crystal & symmetry & method & result \\
\hline
Pd3Bi2Sb2 & C2/m & DFT-r2SCAN & CIE 1976 lightness 85; a* (CIELAB colour) -1; yellowness (b*) 6; C*$_{ab}$ 6 \\
orthorhombic Zr$_{3}$CuZn$_{3}$ & #44 & DFT-r2SCAN & local magnetic moment on Cu 0.05 μ_B \\